CsTi4W6In4 in P4/mmm / r2SCAN+rVV10 / volume 22 Å³/atom
monoclinic NbCu2Au15In2 (0 1 0) in Pm, no. 6 / DFT (r2SCAN) / surface energy 0.9 J/m2
tetragonal Ba4Sb2Te in I-42d, no. 122 / r2SCAN+rVV10 / magnetic moment 0.0 μB/atom
orthorhombic LaTi3NbN5 (1 0 3) in Pmmn, no. 59 / DFT-PBEsol / surface energy 1.4 J/m2
orthorhombic Rb6Li2Cu4Te3S3 (1 0 0) in Amm2, no. 38 / DFT (r2SCAN) (remark: perhaps lowered by a distortion) / surface energy 0.2 J/m2
eringaite (Ca3Sc2Si3O12), B_{Si} defect / r2SCAN, against HSE06's band edges / defect's donor level, below the conduction-band bottom 4.97 eV
orthorhombic W2MoTe6 in Cmcm, no. 63 / hybrid DFT (HSE06) / theoretical band gap 1.1 eV
cubic Ti16WRu15 in Fm-3m, no. 225, isolated W solute atom / DFT (r2SCAN) / heat of solution of the dopant 0.06 eV / heat of solution of the dopant at saturation 0.14 eV / change of volume by one atom of the dopant 2.7 Å³ / binding energy of the dopant with a vacancy -0.33 eV
FePt3Ga4 in R3 / DFT (r2SCAN) / density 12.99 g/cm³ / energy above competing phases 98 meV/atom / cohesive energy 4.63 eV/atom / states at Fermi level 0.30 per eV per atom
monoclinic BaMg3Ga2Ge2O10Cl2 in C2, no. 5 / DFT (r2SCAN) / shear modulus 25 GPa / Young's modulus 67 GPa
trigonal CsSi25As3 in P3m1, no. 156 / DFT (r2SCAN) / bulk modulus 79 GPa
monoclinic InGa3(BO3)4 in C2/c, no. 15 / hybrid DFT (HSE06) / theoretical least direct gap 5.19 eV